| Crystal | Functional | Remark | Thermochemical threshold E$_{th}$(0 K) [eV] |
|---|---|---|---|
| gas-phase dissociative electron attachment e⁻ + VCl3(OSiMe3) → VCl2(OSiMe3)⁻ + Cl | r²SCAN-D4//ωB97X-D3(BJ) | not checked against measurements | 1.62 |